Computed values

compound & space group & method & V/N [A^3/atom] \\
\hline
RaGdMn2O5 & P4/mmm & r2SCAN & 13.3 \\